Calculated properties

| Formula | Symmetry | System | Method | Remark | Formation energy [eV/atom] |
|---|---|---|---|---|---|
| Zr2Ta2SeSTe6 | P3m1 | 1 + 1 superlattice | HSE06+D3(BJ) | doubtful: it includes the strain energy of another functional's geometry | -0.84 |
| Ti3Ag3Pt2 | No. 166 | 1:1 superlattice | mBEEF | doubtful: it includes the strain energy of another functional's geometry | -0.25 |